Computed values

According to ωB97M-V//ωB97X-D3(BJ), gas-phase fragmentation of the CH2Br⁻ anion to H⁻ and neutral CHBr (remark: not checked against measurements; a ground state's spin is unsure) has an E_diss at 0 K of 4.47 eV.
At the ωB97X-D3(BJ) level, the precursor complex in the gas-phase ligand metathesis of SiCl(CH3)3 with Al(CH3)3 giving Si(CH3)4 and Al(CH3)2Cl (S = 0) shows an entropy change from the isolated reactants at 298 K and 1 bar of -154.5 J/(mol K) and a sum of Hirshfeld charges on the atoms of the first reactant of 0.25 e.